Calculated properties

In experiments on Ti4O7 (P-1), the formation enthalpy is -3404.5 kJ/mol, or -3.2078 eV/atom (single crystal, 298.15 K, 3rd law equilibria). According to r²SCAN+rVV10//rev-vdW-DF2, Magnéli phase Ti4O7 (remark: not checked against measurements; open d shells are described poorly without a U) has a formation energy of -3.33 eV per atom.